At the PET-OMAD-S (machine-learned potential) level, CMoNTi2W (Imm2, no. 44) (1 + 1 superlattice) shows a modulus of rigidity (Hill average) of 91.43 GPa, a VRH-averaged elastic modulus E of 239.4 GPa, a highest Gamma-point phonon wavenumber of the calculated cell of 714.9 cm-1, a Hill-averaged Poisson ratio of 0.309, a longitudinal sound velocity vl (polycrystalline) of 6.030 km/s and a polycrystalline shear wave velocity of 3.168 km/s.